InP (indium(III) phosphide), nitrogen–vacancy complex (N_P–V_P), charge 0, spin 1/2, about C1 symmetry, nucleus: In with 3 P at 2.58 to 2.66 Å and 1 In at 3.24 Å, 4.24 Å from the atom with the most spin by HSE06 (remark: this charge is never the stable one; the isotropic part lacks core polarization) => principal ¹¹⁵In hyperfine coupling constant of smallest magnitude 784 MHz, indium-115 hyperfine tensor eigenvalue with the second-largest absolute value 788 MHz, A(¹¹⁵In) principal value (largest in magnitude) 850 MHz
bixbyite In2O3 (Ia-3), Ir on In's site, charge +1, spin 1/2, on the In site with 6 O at a mean 2.18 Å, about Ci symmetry, nucleus: In with 6 O at 2.13 to 2.24 Å, 3.35 Å from the atom with the most spin, mean of 2 alike by HSE06 (remark: the isotropic part lacks core polarization) => principal ¹¹⁵In hyperfine coupling constant of smallest magnitude -15.2 MHz, indium-115 hyperfine tensor eigenvalue with the second-largest absolute value -16.1 MHz, A(¹¹⁵In) principal value (largest in magnitude) -16.2 MHz